crystal	method	result
formation of WBr₄ and SiH₃Br from WBr₅ and SiH₃ via gas-phase abstraction	ωB97X-D3(BJ)	first product's Hirshfeld charge on tungsten 0.36 e; d(Si–Br) of the new bond in the second product 2.21 angstrom; Si–Br Mayer bond order in the second product (new bond) 1.13; Hirshfeld charge on Si in the second product 0.31 e
bimolecular gas-phase O-transfer step from WOF₄ + CO to WF₄ + CO₂	ωB97X-D3(BJ)	first product's Hirshfeld charge on tungsten 0.69 e; d(C–O) of the new bond in the second product 1.16 angstrom; C–O Mayer bond order in the second product (new bond) 2.11; Hirshfeld charge on C in the second product 0.35 e
bimolecular gas-phase abstraction step H + WCl₆ → WCl₅ + HCl	ωB97X-D3(BJ)	first product's Hirshfeld charge on tungsten 0.51 e; d(H–Cl) of the new bond in the second product 1.28 angstrom; H–Cl Mayer bond order in the second product (new bond) 0.99